a C dangling bond (backed by three Si) with added S near the interface of SiO2 on the polar faces of 4H-SiC, 0.9 Å into the 4H-SiC from interface 2, the C face, (000-1), of 4H-SiC against SiO2
functional: r²SCAN
remark: one site in one model; shallow levels aren't counted; a lower structure may be missing; its depth differs with its charge
stable charge with the Fermi level at the VBM of 4H-SiC: 1 e
stable charge with the Fermi level at the CBM of 4H-SiC: -1 e